Computed values

| Crystal | Space group | Case | measured | Functional | Remark | Result |
|---|---|---|---|---|---|---|
| strontium metasilicate | No. 19 | - | - | r2SCAN | - | calculated band gap 5.44 eV |
| filled Re3B-type V₃PN | - | - | - | r2SCAN | - | shear modulus 121 GPa; Young's modulus 312 GPa |
| Be5GeO4N2 | P-4m2 | - | - | r2SCAN | - | density ρ 3.79 g/cm^3; energy relative to competing phases 58 meV per atom; cohesive energy 5.83 eV/atom |
| Cs₃Au₃Bi₂ | No. 166 | - | - | r²SCAN+rVV10 | - | K_0 19 GPa |
| chromium(III) chloride | No. 167 | - | CrCl3 (phase not stated): formation enthalpy -556.5 kJ/mol, or -1.442 eV/atom (298 K) | r²SCAN+rVV10 | - | heat of formation -1.48 eV/atom |
| CsLuHf₂O₆ | No. 71 | gap: HSE06, wavelength: 589, thickness: 500 | - | an independent-particle absorption spectrum (r²SCAN+rVV10, shifted to HSE06's gap) | - | Abbe's number 52.1 |
| potassium hexachloromolybdate(IV) | No. 12 | - | - | r²SCAN linear response | - | magnon band width W_mag (linear-response method) 10 meV; Curie-Weiss temperature from linear response -29 K; magnon velocity v_m calculated by the linear-response method 6.3 km s⁻¹ |
| Ba₂CrNpO₆ | No. 225 | - | - | r²SCAN+U | - | magnetic moment 0.10 μB per atom |
| GdPt4Pb | F-43m | - | - | r2SCAN | - | magnetic moment 0.00 μB per atom |
| vacancy-ordered double perovskite rubidium hexabromostannate | No. 225 | - | - | HSE06 | - | calculated lowest direct bandgap 2.22 eV |
| CsNaSc₂S₄ | No. 166 | - | - | r²SCAN+rVV10 | - | calculated lowest direct bandgap 2.76 eV |
| WBe₃B₂ | No. 191 | - | - | r2SCAN | - | magnetic moment 0.00 μB per atom |
| B2Te2O7 | C2 | - | - | HSE06 | - | calculated band gap 5.14 eV |
| CaGe(OH)6 | R3 | - | - | r²SCAN+rVV10 | - | cell volume per atom 8.6 Å³ per atom |
| copper thiophosphate | No. 121 | - | - | r2SCAN | - | density ρ 4.23 g/cm^3; cohesive energy 3.73 eV/atom |
| CsNaS₃ | No. 36 | - | - | r²SCAN+rVV10 | - | heat of formation -0.89 eV/atom |
| MgMn₂Ni₄Sn | No. 123 | - | - | r2SCAN | - | cell volume per atom 13.3 Å³ per atom |
| LiInSn | No. 186 | - | - | HSE06 | - | calculated band gap 0.00 eV |
| ZrCuSiAs-type LaMnAsO | - | double counting: following, kelvin: 600 | - | PBEsol+DMFT at 600 K | - | percentage of magnetic-ion-derived states at the poorer edge of the DMFT gap E_g, reported as 0 if E_g is zero or set by a wide band 20 % |
| KBe₂F₅ | No. 121 | - | - | HSE06 | - | calculated lowest direct bandgap 9.41 eV |
| HfZr₂Si₃O₁₂ | No. 141 | - | - | r2SCAN | - | density ρ 5.40 g/cm^3; cohesive energy 7.09 eV/atom |
| Rb₂FeCl₆ | No. 225 | - | - | r²SCAN+U | - | largest site-resolved magnetic moment 3.78 Bohr magnetons; net magnetization 0.19 T; absolute DOS spin polarization at E_F 99 %; magnetic energy difference ΔE = E_other − E_FM (lowest-energy other order) 12 meV per magnetic atom |
| MnSbF₈ | No. 15 | - | - | r²SCAN+U+rVV10 | the magnetic order is undecided | largest site-resolved magnetic moment 3.15 Bohr magnetons; net magnetization 0.00 T; magnetic energy difference ΔE = E_other − E_FM (lowest-energy other order) 0.0 meV per magnetic atom |
| TaReTe₂ | No. 174 | - | - | r²SCAN+rVV10 | - | magnetic moment 0.00 μB per atom |